DFT results

In experiments on MgO (phase not stated), the surface energy is 1.2 J/m² (single crystal, effective cleavage initiation energy, approximate mean, precracked and tested at 77 K, double-cantilever beam cleavage). Within rigid-ion Morse (force field), the (10-10) surface of h-MgO (P63/mmc) (18.3 Å film) is found to have a surface energy σ of 1.08 J/m^2.

Within DFT-PBEsol, Te substituting for Br in Cs3Rb3Cl3IBr2 (Cmm2) (1 in 6) is found to have an energy of substitution of 3.12 eV.

Within MACE-MPA-0 (machine-learned potential), a neutral oxygen interstitial (O_i) in ZrN (P6_3/mmc) (36-atom cell, Zr-rich) is found to have a formation enthalpy of -0.59 eV.

In2SeS (P63mc) was studied in PBE+D3(BJ), where its V/N equals 27.9 Å³/atom.

Within DFT-PBE, the (010) surface of HfTiSi2 (P2_1/m) (7.4 Å film) is found to have a mean NN distance of 2.506 Å, a slab thickness d between the centres of the outermost atoms of 5.778 Å and a shortest nearest-neighbor distance of 2.384 Å.

A neutral O vacancy (3-fold site) in Pb2HfZrO6 (R3m) (30-atom cell, from the pure elements) was studied in MACE-MPA-0+D3(BJ) (machine-learned potential), where its formation enthalpy equals 5.02 eV.

Within DFT-r2SCAN, the (001) surface of TiGe2O6 (C2) (5.8 Å film) is found to have a calculated direct band gap of 2.829 eV.

The (100) surface of NiSi (Pmmn) (17.7 Å film) was studied in DFT-r2SCAN, where its surface energy σ equals 1.60 J/m^2.